Computed values

According to r²SCAN, an O vacancy with added F near the interface of orthorhombic Hf0.5Zr0.5O2(100) on amorphous SiO2 (1.9 Å into the amorphous SiO2 from interface 1) (remark: one site in one model; not checked against measurements) has a passivation energy referenced to molecular F2, negative when exothermic, with E_F at mid-gap of orthorhombic Hf0.5Zr0.5O2 of -3.75 eV and a passivation reaction energy (negative if exothermic) from HF, releasing 1/2 H2 (Fermi level at mid-gap of orthorhombic Hf0.5Zr0.5O2) of -0.94 eV.
At the HISS level, a dangling bond on twofold Si-coordinated N with F added near the Si3N4/Si(001) interface (4.1 Å into the a-Si3N4 from interface 2) (remark: one site in one model; the site was built around H, so may be tight; a lower structure may be missing; not checked against measurements) shows a defect passivation energy with chemical potentials set by F2 molecules (Fermi energy at Si midgap, negative if exothermic) of -0.21 eV and an energy of the passivation reaction consuming HF and liberating 1/2 H2, for a Fermi level in the middle of the Si gap (negative values exothermic) of 2.83 eV.
According to HISS, an O vacancy–F complex in the interface region of SiO2 on Si(001), model no. 3 (located in Si, interface 1 at a distance of 0.3 Å) (remark: one site in one model; not checked against measurements) has a defect passivation energy with chemical potentials set by F2 molecules (Fermi energy at Si midgap, negative if exothermic) of -4.22 eV and an energy of the passivation reaction consuming HF and liberating 1/2 H2, for a Fermi level in the middle of the Si gap (negative values exothermic) of -1.18 eV.
According to HSE, C replacing O, plus added F, near the interface of an amorphous HfO2 layer on amorphous In2O3 (6.4 Å into the a-In2O3 from interface 1) (remark: one site in one model; includes a wider rearrangement of the stack; a lower state of another sort isn't counted; an unsure charge correction; its depth differs with its charge; not checked against measurements) has a DFT reaction energy of passivation against F2 molecules, E_F at mid-gap in amorphous In2O3 (negative values exothermic) of -2.28 eV and a passivation energy relative to HF less 1/2 H2, E_F at midgap of amorphous In2O3 (negative if exothermic) of 0.62 eV.
At the HSE level, an O vacancy with added 2 F near the interface of GeO2 on Ge(001) (0.4 Å into the amorphous GeO2 from interface 1) (remark: one site in one model; not checked against measurements) shows a defect passivation energy with chemical potentials set by F2 molecules (Fermi energy at Ge midgap, negative if exothermic) of -7.01 eV and a passivation reaction energy (negative if exothermic) from 2 HF, releasing H2 (Fermi level at mid-gap of Ge) of -1.20 eV.
According to HISS, V_O with added F near the a-Al2O3/a-SiO2 interface (0.5 Å into the a-Al2O3 from interface 2) (remark: one site in one model; includes a wider rearrangement of the stack; a lower structure may be missing; not checked against measurements) has a DFT reaction energy of passivation against F2 molecules, E_F at mid-gap in amorphous Al2O3 (negative values exothermic) of -5.55 eV and a passivation energy relative to HF less 1/2 H2, E_F at midgap of amorphous Al2O3 (negative if exothermic) of -2.51 eV.
At the HISS level, V_O with added F near the a-La2O3/a-SiO2 interface (3.1 Å into the a-La2O3 from interface 1) (remark: one site in one model; a lower structure may be missing; not checked against measurements) shows a DFT reaction energy of passivation against F2 molecules, E_F at mid-gap in amorphous La2O3 (negative values exothermic) of -4.90 eV and a passivation energy relative to HF less 1/2 H2, E_F at midgap of amorphous La2O3 (negative if exothermic) of -1.86 eV.
According to r²SCAN, an interfacial O-vacancy–2F complex at the Al2O3/In0.5Ga0.5As(001) interface with As termination (interface 1 (upper In0.5Ga0.5As(001), As-terminated, against Al2O3) + 1.0 Å into a-Al2O3) (remark: one site in one model; includes a wider rearrangement of the stack; not checked against measurements) has a defect passivation energy with a reservoir of F2 molecules and a mid-gap Fermi level in In0.5Ga0.5As (negative for an exothermic reaction) of -9.74 eV and a passivation reaction energy (negative if exothermic) from 2 HF, releasing H2 (Fermi level at mid-gap of In0.5Ga0.5As) of -4.10 eV.